Within transition-state theory on RPBE//r2SCAN+rVV10, the etch step (*O)2SiF2 + HF(g) + HF(g) → (*O)SiF3 + *OH + HF(g) (HF breaking the Si-O back bond, with a second HF as the proton's relay; once the site has reacted with 1 HF) on a-SiO2 with a free-OH surface coverage of 1.4 groups/nm² (Si site with initial bond lengths Si-F 1.58, 1.58 Å and Si-O 1.59, 1.61 Å, breaking the 1.59 Å bond, 1.45 nm² cell) (remark: r2SCAN+rVV10 missed its lab check on barriers; one patch of a glass that a learned potential made; one site of one small amorphous model; other bonds change too; the surface is metastable, as it has a lower form) is found to have a log base 10 of the per-second reaction rate constant of the adsorbed species at 25 °C of -11.8 and a log base 10 of the per-second reaction rate constant of the adsorbed species at 250 °C of -2.1.